Hg4S2SeTe (Cm) was studied in r2SCAN meta-GGA, where its bulk modulus B_0 equals 46 GPa. Within PET-OMat-S (machine-learned potential), BaIn4GeSi2 (P4/mmm) (remark: doubtful: it relaxed to a cell whose proportions differ from the given one's by over 8%) is found to have a bulk modulus B_0 of 34 GPa. Cs4HgP2 (R-3m) was studied in PET-OMAD-S (machine-learned potential), where its bulk modulus B_0 equals 15 GPa. Within PBE0, CdBeZn2O4 (I-42m) is found to have a bulk modulus B_0 of 149 GPa. Within SevenNet-l3i5 (machine-learned potential), WZrTi2N4 (Pmm2) is found to have a bulk modulus B_0 of 227 GPa. Ba2SrLa4O9 (R3) was studied in MACE-MPA-0 (machine-learned potential), where its bulk modulus B_0 equals 86 GPa. ZrRhPdPt (Pmmm) was studied in PET-OMat-S (machine-learned potential), where its bulk modulus B_0 equals 195 GPa. MgLuNO (P4/mmm) was studied in DFT-LDA, where its bulk modulus B_0 equals 181 GPa. Within PET-OMAD-S (machine-learned potential), Au2AgCu (Cmmm) is found to have a bulk modulus B_0 of 144 GPa. YZrIn (P6_3/mmc) was studied in DFT (PBEsol), where its bulk modulus B_0 equals 79 GPa. SrPdAuSi2 (I-4m2) was studied in DFT (PBEsol), where its bulk modulus B_0 equals 104 GPa. Within DFT (PBEsol), K4AuBr2Cl (P2/m) is found to have a bulk modulus B_0 of 15 GPa. Ti3MoC3N (R3m) was studied in DFT (PBEsol), where its bulk modulus B_0 equals 299 GPa. Within PET-OMat-S (machine-learned potential), TaWCN (Pmm2) is found to have a bulk modulus B_0 of 362 GPa. Within DFT (PBEsol), CdPb3Te4 (Pmm2) is found to have a bulk modulus B_0 of 39 GPa. SrMg2P2O8 (P-3) was studied in DFT (PBEsol), where its bulk modulus B_0 equals 80 GPa. CsNO2 (caesium nitrite) (C2) was studied in DFT (PBEsol), where its bulk modulus B_0 equals 14 GPa. CaAgSeBr (R-3m) was studied in SevenNet-0+D3(BJ) (machine-learned potential), where its bulk modulus B_0 equals 30 GPa. HfV3Si2C2 (P3m1) was studied in PET-OMat-S (machine-learned potential), where its bulk modulus B_0 equals 183 GPa. NiAg3 (Pmmm) was studied in EAM (force field) (remark: doubtful: it relaxed to a cell whose proportions differ from the given one's by over 8%), where its bulk modulus B_0 equals 116 GPa. V3Mo2 (R-3m) was studied in DFT (PBEsol), where its bulk modulus B_0 equals 230 GPa. Rb3ZnF6 (P-1) was studied in r2SCAN meta-GGA, where its bulk modulus B_0 equals 36 GPa. NbWSe2Te2 (P3m1) was studied in rev-vdW-DF2, where its bulk modulus B_0 equals 42 GPa. Within DFT (PBEsol), W6MoRh (Cmmm) is found to have a bulk modulus B_0 of 310 GPa.